Calculated properties

| Formula | Space group | Functional | Remark | Bulk modulus [GPa] |
|---|---|---|---|---|
| Fe4 Nb3 Sb4 V1 | P-43m, cubic | PET-OMat-S (machine-learned potential) | - | 161 |
| B2 Ba3 O6 P2 Sr3 | P-6m2, hexagonal | PBEsol | - | 54 |
| ScPdSn | P63mc | PET-MAD-S 1.6 (machine-learned potential) | - | 87 |
| MgRuGe2O6 | C2/m | r2SCAN | - | 116 |
| Ge3 S2 Se1 Y6 | C2/m, monoclinic | PET-OMAD-S (machine-learned potential) | - | 75 |
| Al1 Ga1 Sc1 | P4/nmm, tetragonal | PBEsol | - | 88 |
| Al1 O3 Si1 | P-31m, trigonal | PBEsol | - | 157 |
| Ca1 Ni2 P4 | I4/mmm, tetragonal | SevenNet-0 (machine-learned potential) | - | 108 |
| Ca1 Cl2 Hg1 | R-3m, rhombohedral | LDA | doubtful: it relaxed to a cell whose proportions differ from the given one's by over 8% | 18 |
| Mg4 Pb1 Pt2 Sn1 Sr2 | Amm2, orthorhombic | PET-MAD-S 1.6 (machine-learned potential) | - | 53 |
| Ag2 Cd1 Ge1 Se1 Te3 | Cm, monoclinic | PBEsol | - | 47 |
| Ba1 Te3 | C2/m, monoclinic | PET-OMat-S (machine-learned potential) | doubtful: the cell is unstable against strain in DFT | 24 |
| Sc4HfZrIn2 | I4/mmm | PBEsol | - | 79 |
| Al4 As7 Ga3 | I-4m2, tetragonal | PET-MAD-S 1.6+D3(BJ) (machine-learned potential) | - | 68 |
| Sc3FeRh2 | P4/mmm | HSE06 | doubtful | 113 |
| Br6 S1 Tl2 | Fm-3m, cubic | PET-OMAD-S (machine-learned potential) | - | 21 |
| C3 N3 Ti5 V1 | P3m1, trigonal | PET-MAD-S 1.6 (machine-learned potential) | - | 269 |
| LaPd2Al3 | P6/mmm | PET-OMAD-S (machine-learned potential) | - | 101 |
| half-Heusler TaIrGe | - | PET-OMat-S (machine-learned potential) | - | 203 |
| ScVO3 | R3c | PBEsol | - | 208 |
| Hg1 Se2 Te2 Zn3 | Cm, monoclinic | Stillinger-Weber (force field) | - | 62 |
| Ga1 Te2 Y1 | Amm2, orthorhombic | PET-MAD-S 1.6 (machine-learned potential) | - | 49 |
| Cs1 K1 Se1 | R-3m, rhombohedral | PBEsol | - | 15 |
| Pd1 Sb3 Ta2 | P-4m2, tetragonal | PET-OMAD-S (machine-learned potential) | - | 147 |